Computed values

At the MS-PBEl level, Mg₂VTaN₄ (P2/m, no. 10) shows a density of states N(E) averaged over approximately EF ± 0.2 eV of 0.221 states/eV per atom, a spin polarisation in the vicinity of the Fermi level of 62.90 % and a highest spin magnetic moment among all atomic sites of 1.563 μ_B.